First-principles data

- Co2 P2 Zr1 (I4/mmm): DFT-HSE06 calculated band gap 0.00 eV
- aluminum diboride (AlB2), (10-11) film, ~10 Å thick, outermost Al replaced by In: sX-LDA calculated band gap 0.00 eV
- ordered In0.5Al0.5S (100) (C2), 20.0 Å slab: DFT-PBEsol calculated band gap 1.19 eV
- Cu2 Mg2 Sn2 Sr1 (10-11) (R-3m), 11.5 Å slab: TM calculated band gap 0.00 eV
- Au1 Co3 Sn2 (10-10) (P-3m1), 7.5 Å slab: DFT-HSE06 calculated band gap 0.00 eV
- Cu1 Ga1 Ir1 Zn1, (100) film, ~10 Å thick, outermost Cu replaced by Li: DFT-r2SCAN calculated band gap 0.00 eV
- Co1 Ga4 Ir1 Sc2 (010) (Amm2), 4.1 Å slab: BLYP calculated band gap 0.00 eV
- Co1 Ir5 Rh4 (P4/mmm): DFT-HSE06 calculated band gap 0.00 eV
- ordered Mg0.5Cd0.5Pt2Ga (Cmmm): DFT-PBEsol calculated band gap 0.00 eV
- F6 Mn2 Sr1 (10-11) (P-31m), 10.5 Å slab: DFT-r2SCAN calculated band gap 2.71 eV
- ordered Al0.5In0.5N (P3m1): r2SCANh calculated band gap 2.05 eV; vs lab value: Al0.5In0.5N (alloy, wurtzite, P63mc): optical gap 2.56 eV (film, sputtered on sapphire, degenerate n-type 10^20-10^21 cm-3, Burstein-Moss shifted)
- MnFePd2PtNi3 (Pmmm): SOGGA11 calculated band gap 0.00 eV
- Hf3 In1 Ti1 (001) (Cmcm), 6.5 Å slab: HISS calculated band gap 0.00 eV
- B2 C1 Y1 (010) (Pbam), 13.6 Å slab: DFT-r2SCAN calculated band gap 0.00 eV
- Ga1 In5 S3 Se3 (Cm), sheet, 1 ML: rev-vdW-DF2 calculated band gap 1.50 eV
- Zn2Y3InGe2N8 (C2): DFT-HSE06 calculated band gap 2.21 eV
- Au3 In1 Sn1 (Pmmn): MS-B86bl calculated band gap 0.00 eV
- Hf4C2SiGe (P-6m2), (11-20) surface, 8.1 Å film: DFT-HSE06 calculated band gap 0.00 eV
- N1 Sc3 Si1, (100) film, slab thickness of about 9 Å, surface indexed in the ordered cell: HSE03+SOC calculated band gap 0.00 eV
- CrRu2 (C2/m), (100) surface, 18.5 Å film: DFT (LDA) calculated band gap 0.00 eV
- Ga2 O1 Y4 (100) (I4/mmm), 9.0 Å slab: BEEF-vdW calculated band gap 0.00 eV
- Al1 Ca1 Pt2 Si1 (100) (P4/nmm), 12.4 Å slab: r2SCAN+SOC calculated band gap 0.00 eV
- TaNb2W3 (P4/mmm), (110) surface, 6.8 Å film: HISS+SOC calculated band gap 0.00 eV
- Al3 As5 B2 (11-20) (R3m), 7.5 Å slab: mTASK calculated band gap 1.61 eV